{"compound": "L12 NiAu3", "space_group": "Pm-3m", "system": "(111) surface, 4.6 Å film", "method": "PBE", "remark": "doubtful: it includes the strain energy of another functional's geometry", "specific surface energy [J m-2]": 0.77}
{"compound": "ordered Zn0.25Cd0.75O", "space_group": "P-43m", "system": "neutral Cd vacancy defect, pure-element reservoirs, 32-atom supercell", "method": "PBE", "ΔE_f [eV]": 4.62}
{"compound": "MoS3Se3W2", "space_group": "Cm", "system": "atomically thin sheet, 2-layer", "method": "LDA", "remark": "doubtful", "EA [eV]": 3.68}
{"compound": "ordered W0.5Mo0.5Te2", "space_group": "P-6m2", "system": "neutral W vacancy defect, pure-element reservoirs, 24-atom supercell", "method": "MACE-MPA-0 (machine-learned potential)", "remark": "doubtful: it includes the strain energy of another functional's geometry", "ΔE_f [eV]": 1.46}
{"compound": "O7Sc2SiTi", "space_group": "Cm", "method": "PBE0", "calculated energy band gap [eV]": 6.77}
{"compound": "TlSe", "space_group": "I4/mcm", "method": "SCAN", "remark": "doubtful: it includes the strain energy of another functional's geometry", "E_form [eV atom⁻¹]": -0.27, "measured": "formation enthalpy = -14.65 kcal/mol, or -0.3176 eV/atom (298 K)"}
{"compound": "CHfN2Ti2", "space_group": "P-3m1", "system": "neutral C vacancy defect, supercell of 24 atoms", "method": "AM05", "DOS within ~0.4 eV of E_F [states/eV per atom]": 0.344}
{"compound": "InGaSSe", "space_group": "R3m", "system": "sheet, 1 layer", "method": "r²SCAN+rVV10", "remark": "doubtful", "EA [eV]": 4.32}
{"compound": "(10-10) wurtzite aluminum antimonide surface", "space_group": "P63mc", "system": "7.6 Å thick film", "method": "HSE06@PBE", "EA [eV]": 3.53, "measured": "AlSb (zincblende, F-43m): electron affinity = 3.65 eV"}
{"compound": "CGeSi2", "space_group": "P-4m2", "method": "PBEsol", "lattice constant a [Å]": 3.418, "cell length c [Å]": 5.102}
{"compound": "Cu2InAlO4", "space_group": "P-3m1", "system": "neutral In-on-Al antisite, 32-atom cell, from the pure elements", "method": "PBE", "remark": "doubtful: it includes the strain energy of another functional's geometry", "ΔE_f [eV]": 3.97}
{"compound": "(10-10) potassium hexafluorotitanate surface", "space_group": "P-3m1", "system": "5.0 Å thick film", "method": "PBE", "calculated lowest direct bandgap [eV]": 4.783}